DFT results

At the r2SCAN molecular dynamics level, the recoil ejection of HfCl4 from the surface of reconstructed clean monoclinic HfO2(001) in which each replaced O then gave way to 2 Cl, at 5.7 per nm² (6.713 eV recoil along the outward surface normal applied to HfCl4 as a unit, bridging ligands included, 2 Hf-O and 3 Cl-Hf surface bonds, Hf 2.26 Å beneath the topmost atom, 1.06 nm² supercell, T = 0 K, single MD trajectory) (remark: may be off, as the trajectory didn't conserve energy well) shows a surface-normal KE of HfCl4 at 806.02 fs of 0.50 eV, a surface-normal KE of HfCl4 at 893.02 fs of 0.56 eV, a surface-normal KE of HfCl4 at 980.01 fs of 0.58 eV and a surface-normal KE of HfCl4 at 1064.01 fs of 0.57 eV.